First-principles data

Q: What does rev-vdW-DF2 on r²SCAN+rVV10 geometries give for the reaction Si-O + NH3 → Si-NH2 + H-O of one molecule with one Si-O bond in low-k organosilicate glass (SiCOH) with a 1:1 CH3:Si ratio (Si22C22O33H66 supercell) (at one 1.63 Å bond picked for a low transition state, with the attacked Si bonded to 3 O and 1 C, and the leaving O to 2 Si at an angle of 140° to the bond) (remark: the same calculation in r2SCAN+rVV10 missed its lab check on reaction energies; the glass is a bond-switching model)?
A: The net reaction energy E_rxn (reference: molecule in vacuum and empty glass matrix, negative values favorable) is 0.34 eV.

Task: estimate the DD-PBE0 on HSE06 geometries result for the (C_Al + N_O) complex in sapphire (Al2O3) (charge -1, spin 1/2, about C1 symmetry, nucleus: C with 1 N at 1.38 Å and 2 O at 1.44 Å, part of the defect and with the most spin) (remark: this charge is never the stable one).
Answer: ¹³C Fermi contact term a 313 MHz, b(¹³C) (where A∥ = a + 2b) 77.1 MHz and net unpaired spin inside the atomic Voronoi polyhedron 0.654 electrons

Q: What does r²SCAN+rVV10//rev-vdW-DF2 give for SiClI3 adsorbed on Si-terminated TiSi2(111) (Strukturbericht C54) (remark: the same calculation in rev-vdW-DF2 missed its lab check)?
A: The Ead (negative = bound) is -0.68 eV and the formation energy relative to HCl(g), SiH4(g), HI(g) and H2(g) is -3.54 eV.

Q: What does LAK on r²SCAN geometries give for an O atom (neighbours Zn at 1.95 Å (which has 4 O), In at 2.09 Å (5 O), In at 2.09 Å (3 O); 3.78 Å from the defect) at an O vacancy holding one H (charge 0; as H on metal; the missing O was bonded to 2 In and 1 Ga; nearest metals Ga at 1.7 Å, In at 1.9 Å, Ga at 3.3 Å, In at 3.4 Å and Zn at 3.7 Å) in InGaZnO4 (amorphous, low density, 4.75 g/cm³) (remark: not checked against measurements; a learned potential made the glass; this form is never the stable one in HSE06)?
A: The isotropic hyperfine interaction constant of the ¹⁷O nucleus is -84.0 MHz, the ¹⁷O hyperfine coupling Axx (smallest-magnitude principal value) is -73.0 MHz, the intermediate-magnitude principal value of the ¹⁷O hyperfine tensor is -74.0 MHz and the largest-magnitude ¹⁷O A-tensor principal component is -105 MHz.

Q: What does r²SCAN+rVV10 give for P21/c HfO2 with 3.12% of the cations replaced by La and 3.12% by Nb (stress-free, one quasi-random Hf30LaNbO64 cell)?
A: The monoclinic angle is 99.0 degrees and the volume per cation is 34.50 Å3.

Q: What does optB88-vdW//rev-vdW-DF2 give for adsorbed O atoms on the Si-terminated RhSi(011) facet, MnP prototype, axis order b < a < c (1.58 nm² cell) (remark: not checked against measurements; the surface itself rearranges; may be far too high, as forms that rebuild the surface were set aside)?
A: The E_f per adsorbate at 8.8 nm⁻² (average, referenced to O2(g)) is -2.74 eV, the E_f per adsorbate at 10.1 nm⁻² (average, referenced to O2(g)) is -2.69 eV and the E_f per adsorbate at 13.9 nm⁻² (average, referenced to O2(g)) is -2.63 eV.

Q: What does LAK give for Ni2LaAsN (Cmcm) (r2SCAN structure, axes a < c < b)?
A: The ballistic-limit conductance per cross-sectional area, current crossing the (001) plane is 0.528 ×10¹⁵ S/m², the ballistic-limit conductance per cross-sectional area, current crossing the (100) plane is 0.550 ×10¹⁵ S/m², the ballistic-limit conductance per cross-sectional area, current crossing the (010) plane is 0.398 ×10¹⁵ S/m², the ballistic-limit conductance per cross-sectional area, current crossing the (110) plane is 0.546 ×10¹⁵ S/m², the ballistic-limit conductance per cross-sectional area, current crossing the (101) plane is 0.544 ×10¹⁵ S/m² and the ballistic-limit conductance per cross-sectional area, current crossing the (011) plane is 0.524 ×10¹⁵ S/m².

Q: What does r²SCAN+rVV10 give for a short-circuited Ir(111)/HfO2(001)/Ir(111) capacitor with a polar Pca2_1 film (8 cation planes thick, fcc Ir strained to fit the film, abrupt single-domain model, polarization counted from cubic fluorite, at the interface that the polarization points away from) (remark: not checked against measurements; the electrode is strained by up to 6.4%)?
A: The distance between the film's outermost cation plane and the first electrode plane is 3.16 Å, the intralayer buckling of the electrode's 1st layer is 0.00 Å, the Bader charge summed over the near half of the electrode, per interface area is 1.19 e/nm², the average net Bader charge of the outermost O in the film is -1.13 e and the greatest out-of-plane protrusion of the film's O atoms past its interfacial cation layer is 1.18 Å.

Q: What does r²SCAN+rVV10 give for zinc blende AlN with Zn on 4.17% of the cation sites and Zr on 4.17% of the cation sites (stress-free, one quasi-random Al44Zn2Zr2N48 cell) (remark: not checked against measurements)?
A: The ΔE relative to wurtzite is 60.4 meV per formula unit.

Q: What does scalar-relativistic CCSD(T) give for an isolated neutral Sb–Re atom pair (lowest electronic state found, classical scattering by the repulsive part of the potential, by centre-of-mass energy) (remark: not checked against measurements)?
A: The elastic momentum-transfer cross section Qm at 100 eV is 5.70 Å².

Task: estimate the HSE06 ΔSCF on r²SCAN geometries result for the (Ge_Al + V_Al) complex in 2H-AlN (charge -2, atom: N with 3 Al at 1.79 Å, 2.1 Å from the defect) (remark: such values missed their lab check).
Answer: N 1s binding energy shift with respect to the pristine bulk -2.64 eV

Q: What does r²SCAN+rVV10 give for interstitial Ga inside the layer of free-standing monolayer GaSe (remark: the same atoms are lower as another defect; not checked against measurements)?
A: The neutral defect formation energy relative to bulk Ga is 2.82 eV, the zero-charge formation energy in Ga-rich growth conditions is 2.82 eV and the zero-charge formation energy in Se-rich growth conditions is 4.08 eV.

Task: estimate the ωB97M(2)//PBE0-D3(BJ) result for the gas-phase reaction InCl2(StBu) → InCl2(SH) + Me2C=CH2 (remark: not checked against measurements).
Answer: one-step enthalpic barrier at 298 K 209.0 kJ/mol

Task: estimate the transition-state theory on HSE06-D3(BJ)//r²SCAN+rVV10 result for the reaction SiCl4 → SiCl3* + Cl* (opening one of the surface's Si-O bonds) on dried amorphous SiO2, with strained, exposed Si and 1.4 free OH per nm² (1.45 nm² cell, gas at 10 Pa) (remark: r2SCAN+rVV10 missed its lab check on sticking probabilities; one patch of a glass that a learned potential made; the slab has a lower form).
Answer: Arrhenius activation energy Ea with the adsorbed state as initial state, T = 250 °C 0.73 eV, log10 of the forward rate constant from the adsorbed state (s⁻¹) at 250 °C 4.8, log10 of the backward rate constant (s⁻¹) at 250 °C -1.8 and log10 of forward reaction events per site per second at 250 °C, disregarding the reverse reaction -1.1

Q: What does r²SCAN+rVV10 give for a P4mm PbZr0.5Ti0.5O3(001) slab between two RuO2-terminated SrRuO3(001) electrodes held at the same potential (17 cation planes thick, ending in PbO, ordered alloy, cubic perovskite SrRuO3 strained to fit the film, abrupt single-domain model, planes counted from the interface that the polarization points away from) (remark: not checked against measurements)?
A: The out-of-plane polar off-centering of cations relative to anions in cation plane 13 is 0.43 Å, the out-of-plane polar off-centering of cations relative to anions in cation plane 14 is 0.32 Å, the out-of-plane polar off-centering of cations relative to anions in cation plane 15 is 0.42 Å, the out-of-plane polar off-centering of cations relative to anions in cation plane 16 is 0.32 Å and the out-of-plane polar off-centering of cations relative to anions in cation plane 17 is 0.40 Å.

Task: estimate the scalar-relativistic r²SCAN result for an isolated neutral Na–Br atom pair (lowest electronic state found, head-on collision, by centre-of-mass energy) (remark: not checked against measurements).
Answer: apsis of the collision at 1 eV 1.750 Å, apsis of the collision at 3 eV 1.665 Å, apsis of the collision at 10 eV 1.474 Å, apsis of the collision at 30 eV 1.201 Å, apsis of the collision at 100 eV 0.902 Å and apsis of the collision at 300 eV 0.682 Å